r²SCAN gives monoclinic Ge4Sc5 (C2/m) an elastic tensor component C11 of 164 GPa, an elastic tensor component C12 of 54.4 GPa, an elastic tensor component C13 of 37.4 GPa, an elastic tensor component C22 of 163 GPa, an elastic tensor component C23 of 68.6 GPa and an elastic tensor component C33 of 170 GPa.

r²SCAN predicts that hexagonal NbNiZn (P63/mmc) has an elastic tensor component C11 of 313 GPa, an elastic tensor component C12 of 123 GPa, an elastic tensor component C13 of 102 GPa, an elastic tensor component C33 of 342 GPa and an elastic tensor component C44 of 60.4 GPa.

r²SCAN predicts that Y3Au2 (P4/mbm) (remark: elastically unstable) has an elastic tensor component C11 of 73.0 GPa, an elastic tensor component C12 of 103 GPa, an elastic tensor component C13 of 62.2 GPa, an elastic tensor component C33 of 102 GPa, an elastic tensor component C44 of 25.7 GPa and an elastic tensor component C66 of 11.0 GPa.

r²SCAN predicts that Ta2Nb5Pd2 (P-1) has an elastic tensor component C11 of 267 GPa, an elastic tensor component C12 of 141 GPa, an elastic tensor component C13 of 145 GPa, an elastic tensor component C22 of 264 GPa, an elastic tensor component C23 of 162 GPa and an elastic tensor component C33 of 274 GPa.

r²SCAN gives Sc6Zn5Al (Cmmm) an elastic tensor component C44 of 78.8 GPa, an elastic tensor component C55 of 80.1 GPa and an elastic tensor component C66 of 25.9 GPa.

r²SCAN gives orthorhombic ordered Sn0.75Ge0.25O2 (Immm) an elastic tensor component C11 of 467 GPa, an elastic tensor component C12 of 177 GPa, an elastic tensor component C13 of 133 GPa, an elastic tensor component C22 of 425 GPa, an elastic tensor component C23 of 9.2 GPa and an elastic tensor component C33 of 434 GPa.

r2SCAN+rVV10 gives monoclinic lanthanum yttrium sulfide (P21/m) an elastic tensor component C11 of 123 GPa, an elastic tensor component C12 of 50.7 GPa, an elastic tensor component C13 of 54.3 GPa, an elastic tensor component C22 of 143 GPa, an elastic tensor component C23 of 42.0 GPa and an elastic tensor component C33 of 112 GPa.

r²SCAN gives PdAg2Zn4 (P2/m) an elastic tensor component C46 of 2.7 GPa.

r2SCAN+rVV10 predicts that C20H16Cd2N10O16 (P-1) has an elastic tensor component C44 of 19.3 GPa, an elastic tensor component C55 of 10.8 GPa, an elastic tensor component C66 of 20.1 GPa, an elastic tensor component C14 of 2.0 GPa, an elastic tensor component C15 of 2.1 GPa and an elastic tensor component C16 of -11.0 GPa.

r²SCAN predicts that orthorhombic B4S7Sr (Pmn21) has an elastic tensor component C11 of 126 GPa, an elastic tensor component C12 of 40.7 GPa, an elastic tensor component C13 of 32.1 GPa, an elastic tensor component C22 of 157 GPa, an elastic tensor component C23 of 21.4 GPa and an elastic tensor component C33 of 166 GPa.

r²SCAN gives monoclinic NbScSi2 (P2/c) an elastic tensor component C44 of 77.2 GPa, an elastic tensor component C55 of 76.2 GPa, an elastic tensor component C66 of 63.4 GPa, an elastic tensor component C15 of -4.5 GPa, an elastic tensor component C25 of -3.5 GPa and an elastic tensor component C35 of 2.8 GPa.

r²SCAN predicts that orthorhombic HfRh5 (Cmmm) has an elastic tensor component C11 of 369 GPa, an elastic tensor component C12 of 192 GPa, an elastic tensor component C13 of 192 GPa, an elastic tensor component C22 of 365 GPa, an elastic tensor component C23 of 182 GPa and an elastic tensor component C33 of 370 GPa.

r²SCAN gives monoclinic CP2Ti6 (C2/m) an elastic tensor component C11 of 246 GPa, an elastic tensor component C12 of 111 GPa, an elastic tensor component C13 of 101 GPa, an elastic tensor component C22 of 285 GPa, an elastic tensor component C23 of 115 GPa and an elastic tensor component C33 of 304 GPa.

r²SCAN predicts that tetragonal Li4O5Ta (I4/m) has an elastic tensor component C16 of -3.5 GPa.

r²SCAN predicts that cubic ordered Ba0.25Sr0.75F2 (Pm-3m) has an elastic tensor component C11 of 117 GPa, an elastic tensor component C12 of 46.9 GPa and an elastic tensor component C44 of 30.5 GPa.

r²SCAN gives monoclinic B2BeNa2O5 (C2/c) an elastic tensor component C46 of -20.5 GPa.

r2SCAN+rVV10 gives triclinic C6H10INO2 (P-1) an elastic tensor component C45 of 1.8 GPa, an elastic tensor component C46 of 0.5 GPa and an elastic tensor component C56 of 2.6 GPa.

r²SCAN predicts that cubic AsAuSb (P213) has an elastic tensor component C11 of 145 GPa, an elastic tensor component C12 of 62.9 GPa and an elastic tensor component C44 of 27.4 GPa.

r2SCAN+rVV10 predicts that monoclinic In2P2S6 (Pc) has an elastic tensor component C11 of 46.4 GPa, an elastic tensor component C12 of 9.0 GPa, an elastic tensor component C13 of 17.0 GPa, an elastic tensor component C22 of 24.3 GPa, an elastic tensor component C23 of 8.0 GPa and an elastic tensor component C33 of 39.3 GPa.

r2SCAN+rVV10 gives monoclinic GeNTe (Cm) an elastic tensor component C11 of 53.4 GPa, an elastic tensor component C12 of 12.8 GPa, an elastic tensor component C13 of 3.3 GPa, an elastic tensor component C22 of 52.7 GPa, an elastic tensor component C23 of 5.0 GPa and an elastic tensor component C33 of 10.1 GPa.

r²SCAN gives monoclinic AgZn8 (C2/m) an elastic tensor component C11 of 139 GPa, an elastic tensor component C12 of 66.6 GPa, an elastic tensor component C13 of 78.7 GPa, an elastic tensor component C22 of 128 GPa, an elastic tensor component C23 of 85.3 GPa and an elastic tensor component C33 of 145 GPa.

r²SCAN predicts that orthorhombic gadolinium orthotantalate (Cmc21) has an elastic tensor component C44 of 72.4 GPa, an elastic tensor component C55 of 84.4 GPa and an elastic tensor component C66 of 57.4 GPa.

r2SCAN+rVV10 predicts that monoclinic GeSe3V (P21/m) has an elastic tensor component C44 of 5.2 GPa, an elastic tensor component C55 of 13.1 GPa, an elastic tensor component C66 of 44.8 GPa, an elastic tensor component C15 of 0.9 GPa, an elastic tensor component C25 of 0.5 GPa and an elastic tensor component C35 of -0.5 GPa.

r2SCAN+rVV10 predicts that monoclinic C8H20Br4N2Pb (P21/c) has an elastic tensor component C46 of -0.7 GPa.